{"compound": "amorphous InGaZnO4", "system": "In atom (neighbours O at 2.04, 2.14, 2.19 and 2.19 Å; nearest metal Zn at 3.13 Å; 1.96 Å from the defect) with the most spin in its sphere at an O vacancy (charge +1; the missing O was bonded to 3 In and 1 Zn; nearest metals Zn at 1.8 Å, In at 2.0 Å, In at 2.3 Å, In at 2.5 Å and Ga at 3.6 Å)", "method": "LAK on r²SCAN geometries", "remark": "a learned potential made the glass; this form is never the stable one in HSE06", "s contribution to the local spin moment in the PAW sphere [electrons]": 0.033, "p-projected spin density integrated over the atomic PAW sphere [electrons]": 0.039, "d spin density integrated over the atom's PAW sphere [electrons]": 0.012}